Simulation summary

With HSE06, we obtain for Na₂In₂AsP (space group P1̄) a ΔEf of -0.41 eV per atom.
With MACE-MPA-0 (machine-learned potential), we obtain for Cs₄AcY₃Te₈ (space group C2/m) a bulk modulus B of 26 GPa.
Calculations on Ba₄Sr₄Si₃Ge (space group P4̄3m) with PET-MAD-S 1.6 (machine-learned potential) yield a bulk modulus B of 28 GPa.
With r2SCAN, we obtain for P incorporated on the Te sublattice (site 1 of 3) in ordered HgSe₀.₅Te₀.₅ (space group P3m1) (1 out of 9) a calculated energy of the lowest unoccupied state relative to the highest occupied state of 0.000 eV.